First-principles data

| formula | symmetry | system | method | result |
|---|---|---|---|---|
| LaSi | Cmcm, No. 63 | - | r2SCAN+rVV10 | adhesion energy per unit area on MgO(001) at the r²SCAN+rVV10 level 0.47 J/m2; specific interfacial energy σ with the (001) face of MgO calculated using r2SCAN+rVV10 1.85 J/m2; wetting ratio Wad/2γ with MgO(001) (r²SCAN+rVV10) 0.22 |
| Zr4MoZn3 | Im-3m | partner: MgO(001) | r2SCAN+rVV10 | adhesion energy per unit area on MgO(001) at the r²SCAN+rVV10 level 1.01 J/m2; wetting ratio Wad/2γ with MgO(001) (r²SCAN+rVV10) 0.23 |
| Y4C5 | Pbam, No. 55 | - | r2SCAN+rVV10 | adhesion energy per unit area on MgO(001) at the r²SCAN+rVV10 level 0.58 J/m2 |
| Ti3AlC2 MAX phase | - | - | r2SCAN+rVV10 | adhesion energy per unit area on MgO(001) at the r²SCAN+rVV10 level 0.95 J/m2 |
| TiMoAl6 | P4/mmm | - | r2SCAN+rVV10 | adhesion energy per unit area on MgO(001) at the r²SCAN+rVV10 level 0.74 J/m2; wetting ratio Wad/2γ with MgO(001) (r²SCAN+rVV10) 0.19 |
| Ni2Ir | Cmcm | - | r2SCAN+rVV10 | adhesion energy per unit area on MgO(001) at the r²SCAN+rVV10 level 1.73 J/m2; specific interfacial energy σ with the (001) face of MgO calculated using r2SCAN+rVV10 2.53 J/m2; wetting ratio Wad/2γ with MgO(001) (r²SCAN+rVV10) 0.29 |
| Heusler MgNi2Sn | - | partner: MgO(001), face: (1 1 0) | r2SCAN+rVV10 | adhesion energy per unit area on MgO(001) at the r²SCAN+rVV10 level 0.66 J/m2; wetting ratio Wad/2γ with MgO(001) (r²SCAN+rVV10) 0.24; specific interfacial energy σ with the (001) face of MgO calculated using r2SCAN+rVV10 1.96 J/m2 |
| ZrNbTe4 | C2/m, No. 12 | - | r2SCAN+rVV10 | adhesion energy per unit area on MgO(001) at the r²SCAN+rVV10 level 0.34 J/m2; specific interfacial energy σ with the (001) face of MgO calculated using r2SCAN+rVV10 1.12 J/m2 |
| L12 YAl3 | - | - | r2SCAN+rVV10 | adhesion energy per unit area on MgO(001) at the r²SCAN+rVV10 level 1.18 J/m2; wetting ratio Wad/2γ with MgO(001) (r²SCAN+rVV10) 0.41 |
| La3Ga4 | Immm, No. 71 | - | r2SCAN+rVV10 | adhesion energy per unit area on MgO(001) at the r²SCAN+rVV10 level 0.54 J/m2 |
| Ti5CuBi3 | P6_3/mcm, No. 193 | partner: MgO(001) | r2SCAN+rVV10 | adhesion energy per unit area on MgO(001) at the r²SCAN+rVV10 level 0.35 J/m2; wetting ratio Wad/2γ with MgO(001) (r²SCAN+rVV10) 0.15; specific interfacial energy σ with the (001) face of MgO calculated using r2SCAN+rVV10 2.11 J/m2 |
| V6AlGe | Pm-3, No. 200 | - | r2SCAN+rVV10 | adhesion energy per unit area on MgO(001) at the r²SCAN+rVV10 level 1.32 J/m2; wetting ratio Wad/2γ with MgO(001) (r²SCAN+rVV10) 0.27 |
| La3AlGe | Pmc2_1, No. 26 | partner: MgO(001) | r2SCAN+rVV10 | adhesion energy per unit area on MgO(001) at the r²SCAN+rVV10 level 0.55 J/m2; wetting ratio Wad/2γ with MgO(001) (r²SCAN+rVV10) 0.24 |
| ordered Ta0.25Nb0.75Te2 | P-6m2, No. 187 | - | r2SCAN+rVV10 | adhesion energy per unit area on MgO(001) at the r²SCAN+rVV10 level 0.39 J/m2 |
| Sc5HfN5 | C2/m | - | r2SCAN+rVV10 | adhesion energy per unit area on MgO(001) at the r²SCAN+rVV10 level 2.32 J/m2 |
| Sc3SiTe2 | C2/m, No. 12 | - | r2SCAN+rVV10 | adhesion energy per unit area on MgO(001) at the r²SCAN+rVV10 level 0.72 J/m2 |
| Hf2Ti3BN4 | C2/m, No. 12 | partner: MgO(001) | r2SCAN+rVV10 | adhesion energy per unit area on MgO(001) at the r²SCAN+rVV10 level 2.33 J/m2 |
| ScHf6N8 | Fm-3m, No. 225 | - | r2SCAN+rVV10 | adhesion energy per unit area on MgO(001) at the r²SCAN+rVV10 level 1.28 J/m2 |
| θ-CuAl2 | - | - | r2SCAN+rVV10 | adhesion energy per unit area on MgO(001) at the r²SCAN+rVV10 level 1.12 J/m2; specific interfacial energy σ with the (001) face of MgO calculated using r2SCAN+rVV10 1.67 J/m2; wetting ratio Wad/2γ with MgO(001) (r²SCAN+rVV10) 0.37 |
| Y2Si | I4/mmm, No. 139 | - | r2SCAN+rVV10 | adhesion energy per unit area on MgO(001) at the r²SCAN+rVV10 level 0.80 J/m2 |
| ScZr2In | I4/mmm, No. 139 | - | r2SCAN+rVV10 | adhesion energy per unit area on MgO(001) at the r²SCAN+rVV10 level 2.22 J/m2 |
| Sc5GeTe4 | I4/m, No. 87 | - | r2SCAN+rVV10 | adhesion energy per unit area on MgO(001) at the r²SCAN+rVV10 level 0.53 J/m2; specific interfacial energy σ with the (001) face of MgO calculated using r2SCAN+rVV10 1.33 J/m2; wetting ratio Wad/2γ with MgO(001) (r²SCAN+rVV10) 0.45 |
| MgRu2Si | Cmcm | - | r2SCAN+rVV10 | adhesion energy per unit area on MgO(001) at the r²SCAN+rVV10 level 0.96 J/m2; specific interfacial energy σ with the (001) face of MgO calculated using r2SCAN+rVV10 2.59 J/m2; wetting ratio Wad/2γ with MgO(001) (r²SCAN+rVV10) 0.21 |
| YAl2Si2 | P-3m1, No. 164 | - | r2SCAN+rVV10 | adhesion energy per unit area on MgO(001) at the r²SCAN+rVV10 level 0.76 J/m2; specific interfacial energy σ with the (001) face of MgO calculated using r2SCAN+rVV10 1.53 J/m2; wetting ratio Wad/2γ with MgO(001) (r²SCAN+rVV10) 0.37 |